{"formula": "gaseous MgCl(NiPr2)⁻", "case": "doublet, anion of: chloro(diisopropylamido)magnesium", "xc": "ωB97X-D3(BJ)", "distance between Mg and Cl [Å]": 2.321, "distance between Mg and N [Å]": 1.971, "Cl–Mg–N interatomic angle [degrees]": 118}